optB88-vdW predicts that monoclinic PtTiSe4 (C2/m) has a volume of 22.4 Å³/atom.
PET-OMat-S (machine-learned potential) gives Ni8CuAu2 (C2/m) a volume of 12.2 Å³/atom.
r²SCAN predicts that trigonal Pt2LaSrP2 (P-3m1) has a volume of 21.6 Å³/atom.
GGA-PBEsol gives TaNb2MoW2 (C2/m) a volume of 16.4 Å³/atom.
SevenNet-l3i5 (machine-learned potential) predicts that tetragonal AgMgBa (P4/nmm) has a volume of 31.9 Å³/atom.
vdW-DF3-opt1 gives Zr12ON3 (P312) a volume of 17.8 Å³/atom.
GGA-PBEsol predicts that WC-type HfS has a volume of 16.6 Å³/atom.
GGA-PBEsol gives monoclinic GaAl3N3P (Pm) a volume of 12.7 Å³/atom.
GGA-PBEsol predicts that MnFeAl (P4/nmm) has a volume of 11.4 Å³/atom.
GGA-PBEsol gives orthorhombic Sn2BaO3 (Cmcm) a volume of 20.2 Å³/atom.
DFT-LDA gives monoclinic Sn2SrTe3 (C2/m) a volume of 32.3 Å³/atom.
HSE gives Zr4GaSi (I422) a volume of 19.8 Å³/atom.
SOGGA predicts that monoclinic Pt4Ta4Si3Ge (Cm) has a volume of 15.2 Å³/atom.
HISS gives LiPtPd2 (Cmmm) a volume of 14.3 Å³/atom.
GGA-PBEsol predicts that trigonal Hg5CdTe6 (P31m) has a volume of 34.6 Å³/atom.
GGA-PBEsol predicts that tetragonal InY5Te4 (I4/m) has a volume of 28.3 Å³/atom.